DFT results

r2SCAN on r2SCAN+rVV10 geometries gives the adsorbed product of the step O-SiMe2(NMe2)* + N2O → O-SiMe(NMe2)(OMe)* + N2 (earlier: SiMe2(NMe2)2 binds at O-H and loses NMe2 as HNMe2) on low-cristobalite SiO2 (101) facet terminated by single silanols at 4.9/nm² (coverage 0.61 per nm²) (remark: the product may have lower forms) a shift of the vacuum level by the adsorbate (relative to the adsorbate-free surface) of -0.73 eV.
r2SCAN on r2SCAN+rVV10 geometries gives intact adsorbed HexSH on OH-terminated m-HfO2(-111) (terminal OH: 2.3 nm⁻², bridging OH: 2.3 nm⁻²) (coverage 0.76 per nm²) a shift of the vacuum level by the adsorbate (relative to the adsorbate-free surface) of -0.46 eV.